First-principles data

Calculations on an ordered monolayer of the aminosilane C12H29NSi (O-H* + R-SiMe2(NMe2) → O-SiMe2R* + HNMe2, R = octyl) on hydroxylated α-Al2O3(0001) surface with 15.3 bridging OH groups per nm² with BEEF-vdW on rev-vdW-DF2 geometries (remark: this kind of calculation missed its lab check) yield a SAM packing density with the lowest energy per adsorbate (2.04 vs 2.56 vs 3.41) of 2.04 molecules/nm².